Simulation summary

Crystal  System  Functional  Remark  O 1s binding energy minus its mean over atoms 3 to 5.5 Å from the metal in monoclinic HfO2(001) without the defect [eV]  Initial-state contribution to the O 1s core-level shift relative to the average line 3 to 5.5 Å from the metal in defect-free monoclinic HfO2(001) [eV]  Core-hole screening contribution to the O 1s BE shift, referenced to the average over sites 3–5.5 Å from the metal in defect-free m-HfO2(001) [eV]
monoclinic HfO2(001) between TaN(001) electrodes  added O atom (bonded to 5 Ta at 2.11 to 2.54 Å; in the electrode's outer plane) at O on N's site (in the electrode's outer plane) in a stack  PBEsol ΔSCF on r2SCAN geometries  atoms' shifts narrowly missed their lab check; one small model of the interface; the stack has a lower, rebuilt form; the shift's zero is unsure by a few tenths of an eV  0.15  0.84  -0.69